Within DFT-r2SCAN, the N_O-Si_Y associate in cubic Y2O3 (charge +2, on the Y site with 6 O at 2.25 to 2.33 Å, atom: Y with 5 O at 2.17 to 2.27 Å and 1 N at 2.41 Å, 2.4 Å from the defect) is found to have an Y Bader charge q (ground state) of 2.17 e and a Δq_Bader(Y) relative to the pristine bulk of -0.03 e.
yttrium interstitial in amorphous ZrB2 (relaxation started from the biggest holes in the network, averaged over sites) was studied in DFT-r2SCAN (remark: a learned potential made the glass), where its Bader charge of Y at the transition state of the easiest hop equals 1.34 e, its VB(Y) at the TS of the lowest-Ea hop equals 14.7 Å^3, its magnetic moment of Y at the saddle point of the lowest-barrier hop equals 0 μ_B and its nearest-neighbour distance of Y at the saddle point of the lowest-barrier hop equals 2.33 Å.
An Y_W center in WSi2 [I4/mmm] was studied in DFT-r2SCAN, where its Bader charge on Y equals 1.26 e, its μ(Y) equals 0 μ_B, its defect relaxation volume equals 13.5 Å^3, its closest Y-Si contact equals 2.68 Å and its closest Y-W contact equals 3.23 Å.
Within DFT-r2SCAN, the Y_Hf-Y_Zr associate in ordered Hf0.5Zr0.5O2 [Pc] (polar orthorhombic phase, Hf and Zr in alternate (001) planes, charge 0, atom: Y with 7 O at 2.17 to 2.38 Å, part of the defect) is found to have an Y Bader charge q (ground state) of 2.24 e.
Within DFT-r2SCAN, an Y_Ru center in RuSi [Pm-3m] is found to have a Bader charge on Y of 1.38 e, a μ(Y) of 0 μ_B, a defect relaxation volume of 16.1 Å^3, a closest Y-Si contact of 2.70 Å and a closest Y-Ru contact of 2.94 Å.
Within DFT-r2SCAN, the Y_Hf-Cu_i associate in baddeleyite-type HfO2 (charge -2, atom: Y with 7 O at 2.15 to 2.36 Å, part of the defect) is found to have an Y Bader charge q (ground state) of 2.22 e.
Within DFT-r2SCAN, an interstitial Y atom in amorphous SiOC with 9% C and no H (+1 charge state, average over supercells) (remark: the glass is a bond-switching model) is found to have a Bader charge of Y in the initial state of the migration of 2.23 e, a total spin moment at the initial state (IS) of the hop of 0.0 μ_B, a shortest interatomic distance to Y in the initial state of migration of 2.12 Å and an E_strain of the glass (initial state of migration) of 7.39 eV.
Within DFT-r2SCAN, an extra Y atom in PSG with P:Si = 1:8 (charge +2 e, most stable site in each amorphous cell, cell-averaged) (remark: the glass is a bond-switching model; charge or spin leaves the guest in some cells; an electronic state is unsure) is found to have a Bader charge of Y of 2.33 e and a total spin moment M_tot of 1 μ_B.